First-principles data

H3PO4-aided Si-O hydrolysis step in aqueous etching of Sn silicate (cluster model Si(OH)3-OSn(OH)3), 3 extra explicit H2O, [etchant] = 1 M, associative alternative to the lowest pathway found by LC-ωPBE-D3(BJ)/SMD//B3LYP-D4 (remark: this method missed its lab check; the metal has fewer neighbors than in many solids, so may react far more easily than its film; the metal may hold too few waters; forms with a further bridge, which can be much lower, were left out) → Gibbs free energy of activation ΔG‡ at 25 °C for the greatest climb from the reactants or any previously reached minimum 67.0 kJ mol⁻¹
a single Ag adatom at an A step (with a square microfacet) of Ti(0001) by transition-state theory on PBEsol (remark: the same calculation in r2SCAN+rVV10 missed its lab check on barriers) → single-path hop rate of a step-attached adatom along the step foot at 25 °C 3.2e+08 s⁻¹, single-path hop rate of a step-attached adatom along the step foot at 100 °C 1.9e+09 s⁻¹, single-path hop rate of a step-attached adatom along the step foot at 250 °C 1.4e+10 s⁻¹, single-path hop rate of a step-attached adatom along the step foot at 400 °C 4.1e+10 s⁻¹
diamond cubic elemental silicon [Fd-3m], S_Si defect, zero net charge by HSE06 (partly with r²SCAN force constants) + T-matrix (remark: not checked against measurements; rough, as its electronic state depends on the k-points; the force constants are rough) → f_res,min from the phonon scattering phase shifts, sharp or broad resonance 2.7 THz
boron nitride [F-43m], Ge_i defect, at the lowest point of the migration energy curve by DFT (r2SCAN) (remark: a rival form or path lies close; not checked against measurements) → charge-state +2 relaxation volume, Fermi level pinned to the valence band edge 21.3 Å^3, relaxation volume at charge +2, Fermi level at the bottom of the conduction band 22.3 Å^3
the aqueous cleavage of the Si-Si bond of SiH(OSiH3)(SiH3)-SiH3 (a cluster model of silicon's native oxide) by F⁻ with NH4⁺, 3 further explicit waters, etchant at 1 mol/L, its parts already together, an alternative to the lowest path found, direct path with no adduct by ωB97M-V/SMD//B3LYP-D4 (remark: this method missed its lab check) → Gibbs free energy of activation ΔG‡ at 25 °C for the greatest climb from the reactants or any previously reached minimum 73.1 kJ mol⁻¹
an O vacancy with added NH near the interface of amorphous HfO2 on amorphous InGa3Zn2O8, 0.2 Å into the amorphous HfO2 from interface 1 by hybrid DFT (HSE06) (remark: one site in one model; includes a wider rearrangement of the stack; a lower structure may be missing; the passivant doesn't stay bonded at the defect; not checked against measurements) → ΔE_pass vs. gas-phase N2 and H2 molecules, negative if exothermic, EF at the mid-gap of a-InGa3Zn2O8 -1.91 eV, passivation reaction energy ΔE (reactant NH3, product H2, negative if exothermic), EF at amorphous InGa3Zn2O8 midgap -0.80 eV
2H-aluminium nitride, Be_Al–Zn_Al center, charge -1, spin 1/2, about Cs symmetry, nucleus: Al with 4 N at 1.87 to 1.90 Å, 1.9 Å from the atom with the most spin, mean of 2 alike by hybrid DFT (HSE06) (remark: the isotropic part lacks core polarization) → ²⁷Al principal hyperfine constant Aii (smallest in magnitude) -23.7 MHz, aluminum-27 A-tensor principal value ranked second by magnitude -26.3 MHz, ²⁷Al principal hyperfine constant Aii (largest in magnitude) -26.7 MHz
a-SiO2 capped with 2.1 trimethylsiloxy and 2.1 OH groups per nm², surface Si atom (bonded to O and 2 C, and to C of the adsorbate; 1.1 Å below the adsorbate-free surface's top heavy atom) beside reacted 3-hexyne (turned into C7H13 (with CH3 from the slab, on Si)), 0.69 nm⁻² coverage by r²SCAN on r²SCAN+rVV10 geometries (remark: one small patch, and a learned potential made the glass; the surface is metastable, as it has a lower form; other products may be lower) → net Bader charge of the silicon atom in the ground state 2.90 e, final-state Bader charge of Si, including the core-hole charge 2.17 e
adsorbate-free Al(111), band of the symmetric C-H stretch of CH3 bonded to Al (one mode per cell) at the reacting site after the step SiMe3* → SiMe2* + Me* (earlier: SiMe3(NMe2) dissociates at its bond to NMe2), slab model with a cell area of 1.1 nm² by DFT (PBEsol) (remark: such values missed their lab check in r2SCAN+rVV10; the product may have lower forms) → harmonic vibrational frequency 2925 cm⁻¹
gaseous Ti(C5Me5)H3, name: trihydrido(pentamethylcyclopentadienyl)titanium by G0W0@ωB97X-D3(BJ)//ωB97X-D3(BJ) (remark: not checked against measurements) → BE of occupied level 7 (levels counted from the highest, degeneracies grouped) 13.5 eV, BE of occupied level 8 (levels counted from the highest, degeneracies grouped) 14.1 eV, BE of occupied level 9 (levels counted from the highest, degeneracies grouped) 14.8 eV, BE of occupied level 10 (levels counted from the highest, degeneracies grouped) 14.9 eV, BE of occupied level 11 (levels counted from the highest, degeneracies grouped) 15.6 eV, BE of occupied level 12 (levels counted from the highest, degeneracies grouped) 17.2 eV
the reaction SiCl4* → SiCl3* + Cl* on Si-terminated tetragonal MoSi2(112) precovered with 8.1 CO per nm², 1.24 nm² cell by optB88-vdW//rev-vdW-DF2 (remark: the same calculation in rev-vdW-DF2 missed its lab check on clean surfaces' barriers; the surface itself rearranges; the layer rearranges into a lower form than its reference; an adsorbed state may be short-lived; the layer has a lower arrangement that the search missed; counts from the reactant's rearranged layer; the top may be too high, as its layer is in a higher form than the reactant's; may include a further rebuilding of the surface) → forward barrier Ea,fwd, referenced to the adsorbed reactant 1.10 eV
In on Si's site near the interface of pseudomorphic Si0.75Ge0.25 on Si(001), Si side of interface 1, 2.0 Å in, site bound to 4 Si by hybrid DFT (HSE06) (remark: one site in one model) → total spin magnetic moment (q = -1) 0.00 μB, shortest bond distance from the In atom, to a neighbouring Si, charge state -1 2.516 Å, partial charge of the indium atom from intrinsic atomic orbitals, charge state -1 -0.10 e
the aqueous oxidation of the Ga-P bond of Ga(OH)2(H2O)-PH2 (a cluster model of GaP) by H2O2 with H3O⁺, 3 further explicit waters, etchant at 1 mol/L, its parts already together, multistep oxidation by r²SCAN-D4/SMD//B3LYP-D4 (remark: this method missed its lab check; includes the metal's uptake of water; the metal may hold too few waters) → G(TS1) − G(separated reactants), 3 H transfers, 25 °C 3.7 kJ mol⁻¹, Gibbs energy of the first intermediate relative to the separated reactants, with the bond whole and no new group other than water on the metal, 25 °C -28.8 kJ mol⁻¹, relative free energy ΔG of transition state 2 (Ga–O bond making accompanied by 2 H transfers) at 25 °C with the separated reactants taken as zero 2.7 kJ mol⁻¹, Gibbs free energy of the second intermediate (bond intact, new non-water ligand on the metal) relative to the separated reactants at 25 °C -32.2 kJ mol⁻¹, G_rel(TS3) referenced to separated reactants, P-O bond making, Ga-P and O-O bond breaking plus H transfer, 25 °C 4.2 kJ mol⁻¹
fourth transition state in the aqueous cleavage of the Si-N bond of SiF3-NHSi(CH3)3 (a cluster model of SiCN) by water (helped by H3PO4), 3 further explicit waters, etchant at 1 mol/L, associative path; at this point: Si-O breaks and 2 H transfers by ωB97M-V/SMD//B3LYP-D4 → bond order (Wiberg) of the Si–N linkage to the departing fragment 0.49, intrinsic atomic orbital (IAO) charge on the Si center 1.95 e, IAO charge on the leaving N -0.92 e
free-standing (100) slab of polar orthorhombic (Pca21) Hf0.5Zr0.5O2 with 6 cation layers, P along c, Hf and Zr in alternate planes, 1×2 periodicity, bare slab, doping 2 Nd_Hf and 1 V_O per 51 Å², dopant sites in the first cation layer at the face with the lower vacuum level before doping by r²SCAN on r²SCAN+rVV10 geometries (remark: the same calculation in r2SCAN+rVV10 missed its lab check; the doped film is only metastable; the doped film is only metastable with the dopants in the middle) → dopant segregation energy referenced to the mid-film site, negative when segregation is favored -0.914 eV per Nd
a free-standing (100) film of 6 cation layers cut from θ (C2/m) Al2O3, indexed on a 11.8 × 2.9 × 5.6 Å cell, 2×1 cell, with 1 × (3 O replaced by 2 N) on each face per 33 Å² cell by r²SCAN+rVV10 (remark: not checked against measurements) → average bond length in cation layer 1 from the surface (averaged over both surfaces) 1.839 Å, average bond length in cation layer 2 from the surface (averaged over both surfaces) 1.832 Å, average bond length in cation layer 3 from the surface (averaged over both surfaces) 1.853 Å
single H substituting for one O in amorphous Sn–Zn oxide of composition Sn:Zn = 1:1, +1 charge state, H–Sn bond length 1.76 Å, shortest H···O distance 2.71 Å by DFT (r2SCAN) (remark: a learned potential made the glass; this method's wavenumbers just missed their lab check) → highest harmonic wavenumber of H 1664 cm⁻¹, Bader charge of H -0.40 e
O vacancy close to the o-Hf0.5Zr0.5O2(100)/a-SiO2 heterointerface, at a depth of 1.9 Å in amorphous SiO2 from interface 1 by hybrid DFT (HSE06) (remark: one site in one model; a metastable level; this method missed its lab check) → position of the +1/0 level above the valence-band top of orthorhombic Hf0.5Zr0.5O2 1.15 eV
hydroxylated (-111) face of monoclinic-phase ZrO2 with bridge-bonded OH at an areal density of 4.5 nm⁻², band of the Zr-O stretch of OH bonded to Zr (one mode per cell) at the reacting site after the step O-HfCl3* + H2O → O-HfCl2(OH)* + HCl (earlier: HfCl4 binds at O-H and loses Cl as HCl), slab model with a cell area of 1.3 nm² by rev-vdW-DF2 (remark: such values missed their lab check in r2SCAN+rVV10; the product may have lower forms; less sure, as it couples to atoms that were held) → harmonic vibrational frequency 510 cm⁻¹
(-111) surface of monoclinic HfO2, originally clean, then Cl-substituted (O replaced by 2 Cl, 0.8 per nm²), recoil ejection of Hf from the surface, kick along the outward normal to Hf, 5 Hf-O and 2 Hf-Cl bonds to the surface, 1.77 Å below the highest atom, 1.31 nm² cell at 0 K by DFT (r2SCAN) → average Hf-O bond length to the surface before the kick 2.12 Å, average Hf-Cl bond length to the surface before the kick 2.76 Å, pre-kick Bader charge of the kicked Hf 2.61 e, average Bader charge on the bonded Cl neighbours prior to recoil -0.69 e, average Bader charge on the bonded O neighbours prior to recoil -1.30 e
HfO2/SiO2 bilayer on (001)-oriented Si0.75Ge0.25 epitaxially strained to the Si lattice, Si atom (bonded to 1 H at 1.48 Å, 2 Si at 2.33 Å and 1 Ge at 2.38 Å; bonded to the added H; 1.6 Å into the Si0.75Ge0.25 from the Si0.75Ge0.25/SiO2 interface at the channel's upper face) at a Si vacancy with added 3 H (charge +1; 2.9 Å into the Si0.75Ge0.25 from the Si0.75Ge0.25/SiO2 interface at the channel's upper face) in a stack by HSE06 ΔSCF (remark: atoms' shifts narrowly missed their lab check; one small model of the interface; the alloy is an ordered stand-in; the frozen core made Si's shifts 12% too large in test molecules) → Si 2p BE shift vs. the same atom without the defect 0.16 eV
reaction Ru(cymene)(chd)* → Ru(cymene)* + chd* on Ru(10-15) precovered with 5.9 CO per nm², 1.69 nm² cell, chd: 1,3-cyclohexadiene, cymene: p-cymene by harmonic transition-state theory on r²SCAN+rVV10//rev-vdW-DF2 (remark: the same calculation in rev-vdW-DF2 missed its lab check on clean surfaces' barriers; any barrier to entering the layer is left out; may be too fast, as any rise to the separated fragments isn't counted) → log10 of the reactive uptake coefficient at 300 °C, excluding site blocking by the layer 0.0
the reaction Hf(NH)F4* → Hf(HF)NF3* on Hf/N-terminated HfN(100) by optB88-vdW//rev-vdW-DF2 (remark: the same calculation in rev-vdW-DF2 missed its lab check; no saddle, and the path may rise further) → energy of the highest point on the proposed path relative to the adsorbed reactant 3.50 eV
molybdenum [Im-3m], Ru_Mo + N_i defect complex, 108-site cell, d_pair = 4.84 Å, 1 host neighbor in common, CN(N–Mo) = 6 by DFT (r2SCAN) → relaxation volume change ΔV_rel on pairing -0.4 Å^3, largest shift in position of any host atom 0.41 Å, Bader charge on Ru -0.81 e, minimum Ru-Mo distance 2.68 Å, Ru off-site displacement 0.15 Å, Bader charge on N -1.51 e
amorphous phase of InGaZnO4 (3 K/ps quench), O atom (bonded to 1 In, 1 Ga and 1 Zn; 3.85 Å from the defect) at interstitial H (charge -1; as a hydroxyl; nearest metals Zn at 2.5 Å, In at 2.5 Å, Zn at 2.5 Å, In at 2.6 Å and Zn at 2.6 Å) by LAK on r²SCAN geometries (remark: such values missed their lab check; a learned potential made the glass; it may ionize in a larger cell; metals trap two of the electrons, and in HSE06 such forms are almost never as stable as charge +1; includes a lasting rearrangement of the glass) → ¹⁷O quadrupole coupling constant (C_Q) 4.99 MHz
single Bi atom adsorbed on Rh(111) by DFT (PBEsol) → adatom–Rh bond length (shortest) at the most stable site 2.65 Å, adatom z coordinate at its ground-state site, with the clean surface's topmost atom at z = 0 2.17 Å, Bader charge at the lowest-energy site 0.48 e, Hirshfeld spin moment (absolute value) of the adsorbed atom at its global-minimum adsorption site 0.00 μB, ΔE(hcp − fcc) 0.002 eV
OSG (SiCOH) with a Si-CH2-Si to Si-O-Si ratio of 1:3 (Si32C16O48H32 cell), reaction Si-C + H2S → Si-SH + H-C of one molecule with one Si-C bond, for one representative 1.85 Å Si–C bond, attacked Si coordinated by 2 O and 2 C, leaving C by 2 H and 2 Si, at 110°, 110° and 111° to the breaking bond by transition-state theory on r²SCAN+rVV10 (remark: not checked against measurements; the glass is a bond-switching model; no tunnelling or back reaction) → log10(A/s⁻¹) at 25 °C (ZPE term included in A) 12.1, log₁₀ of the elementary-step rate constant in s⁻¹ once the molecule has reached the bond, at 400 °C -9.1, log₁₀ k_eff (effective rate per bond in s⁻¹, equilibrium with 1 bar gas, 400 °C) -11.8, log10(A/s⁻¹) at 400 °C (ZPE term included in A) 11.7, log₁₀ of the elementary-step rate constant in s⁻¹ once the molecule has reached the bond, at 900 °C -0.4, log₁₀ k_eff (effective rate per bond in s⁻¹, equilibrium with 1 bar gas, 900 °C) -4.5
copper [Fm-3m], Co_Cu + N_i defect complex, periodic simulation cell of 108 sites by PBEsol on rescaled r²SCAN geometries (remark: not checked against measurements; the functionals find different magnetic states) → binding energy (most stable structure identified, positive for attraction and negative for repulsion) 0.773 eV
amorphous Ga-Zn oxide (Ga:Zn = 2:1), Zn atom (bonded to 3 O and 1 H; to 4 O without the defect; 1.69 Å from the defect) at an O vacancy holding one H (charge +1; as H on metal; the missing O was bonded to 2 Ga and 1 Zn; nearest metals Zn at 1.7 Å, Ga at 1.8 Å, Ga at 3.1 Å, Ga at 3.3 Å and Ga at 3.3 Å) by LAK on r²SCAN geometries (remark: such values missed their lab check; a learned potential made the glass; the sign means little, as η is near 1) → ⁶⁷Zn quadrupolar coupling constant C_Q 12.0 MHz
N on O's site with added H near the interface of amorphous SiO2 on β-Ga2O3(-201), interface 1, 3.1 Å deep in β-Ga2O3 by HISS (remark: one site in one model; a metastable level in HSE06; the passivant doesn't stay bonded at the defect; the same calculation in HSE06 missed its lab check) → defect transition energy (+2/+1) measured upward from the top of the β-Ga2O3 valence band 1.67 eV, defect transition energy (+1/0) measured upward from the top of the β-Ga2O3 valence band 1.69 eV
magnesium aluminium oxide spinel, C_Al defect by hybrid DFT (HSE06) (remark: a further charge may be stable; this method missed its lab check) → lowest stable defect charge state -3 e
glassy Ga2O3, reaction Ga-O + NH3 → Ga-NH2 + H-O of one molecule with one Ga-O bond, attack on Ga bonded to 4 O, cleaving one typical 1.84 Å bond to O that links 3 Ga, at 114° and 114° to that bond by transition-state theory on r²SCAN+rVV10 (remark: not checked against measurements; a learned potential made the glass; other bonds change too; may be several orders of magnitude too high; the search is unsure in glasses with a metal; the attacked bond doesn't fully break; includes a lasting rearrangement of the glass; no tunnelling or back reaction) → log₁₀ k_eff (effective rate per bond in s⁻¹, equilibrium with 1 bar gas, 25 °C) -37.1